Simulation summary

Q: What does r²SCAN+U give for BaPuTiO6 [P-31c]?
A: The energy above the ground-state hull is 93 meV/atom and the calculated density is 6.03 g/cm3.

Q: What does r2SCAN meta-GGA give for trigonal Ga2ZnAu2 [P-3m1, no. 164]?
A: The nearest-neighbour Au–Ga distance is 2.54 Å and the nearest-neighbour Au–Zn distance is 2.72 Å.

Task: estimate the r2SCAN meta-GGA result for rhombohedral In7Mg2Sr3 [R-3m, no. 166].
Answer: R at λ = 450 nm 68 %, R at λ = 550 nm 64 %, R at λ = 633 nm 65 % and R at λ = 650 nm 66 %

Q: What does r2SCAN meta-GGA give for SrNi4In6 [I-42m]?
A: The bulk modulus is 87 GPa.

Q: What does r2SCAN meta-GGA give for tetragonal TaCaO2N [I4/mcm, no. 140]?
A: The formation energy from the elements is -2.6 eV atom⁻¹.

Q: What does r²SCAN+U give for cubic Ni7GdO12 [Im-3, no. 204]?
A: The R at λ = 450 nm is 30 %, the R at λ = 550 nm is 24 %, the R at λ = 633 nm is 31 % and the R at λ = 650 nm is 32 %.

Q: What does r²SCAN+U give for monoclinic UCdNa2Br8 [P2/m, no. 10]?
A: The electron effective mass is 15.00 m₀.

Task: estimate the r²SCAN+U result for tetragonal Ti3CuLa2Ca2O12 [P4/mmm, no. 123].
Answer: average Bader volume of Ca 13.3 Å3, average Bader volume of La 17.2 Å3, average Bader volume of Cu 8.6 Å3, average Bader volume of Ti 6.7 Å3 and average Bader volume of O 13.1 Å3

Q: What does r2SCAN meta-GGA give for BiScO3 [R-3]?
A: The nearest-neighbour Sc–O distance is 2.09 Å and the nearest-neighbour Bi–O distance is 2.31 Å.

Task: estimate the r2SCAN meta-GGA result for orthorhombic PdNi2Sc6 [Immm, no. 71].
Answer: bare Drude plasma energy 1.96 eV, lowest bare plasma energy over all polarisations 1.61 eV, lowest volume plasmon energy Ep 12.93 eV, plasmonic quality factor −ε1/ε2 at 633 nm 0.07, αs (opaque sample) 43 % and daylight transmission at 10 nm thickness 27 %

Task: estimate the r²SCAN+rVV10 result for triclinic C12H28O4P2PtS4 [P-1, no. 2].
Answer: C44 9.2 GPa, C55 3.8 GPa, C66 2.1 GPa, C14 -1.0 GPa, C15 -1.0 GPa and C16 1.5 GPa

Q: What does r²SCAN+rVV10 give for hexagonal Rb3Sb [P63/mmc]?
A: The B/G is 2.01, the longitudinal speed of sound is 2.47 km s⁻¹, the shear wave velocity is 1.35 km s⁻¹, the vm is 1.51 km s⁻¹, the Debye temperature (ΘD) is 123 K and the minimum lattice thermal conductivity κ_min is 0.22 W m⁻¹ K⁻¹.